* Fe₉Co₂Pt (space group P4/mmm): LDA D(E) averaged from about 0.4 eV below to about 0.4 eV above EF 0.975 states/eV per atom, spin polarisation near the Fermi level -15.29 %, G_VRH 96.58 GPa, isotropic Young's modulus in the Voigt–Reuss–Hill (VRH) scheme 254.0 GPa, elastic constant C11 367.2 GPa, elastic constant C12 104.2 GPa